{"compound": "vacuum-separated ZrO2 (101) slab containing 5 cation planes and constructed from the tetragonal structure (space group P42/nmc)", "system": "indexed with a = 3.6 Å, b = 3.6 Å, c = 5.2 Å, coverage of 1 HF per 45 Å² on each surface", "method": "r²SCAN+rVV10", "remark": "not checked against measurements", "surface energy (mean of both faces, relative to the crystal and free HF at 0 K) [J/m²]": 0.64, "energy above the monoclinic bulk (space group P21/c), with HF referenced to the free molecule at 0 K [meV per cation]": 241.5, "parent bulk phase energy with the monoclinic (P21/c) bulk set to zero [meV per cation]": 60.9, "average adsorption energy E_ads per HF molecule, referenced to the clean slab (negative if favourable) [eV]": -2.340}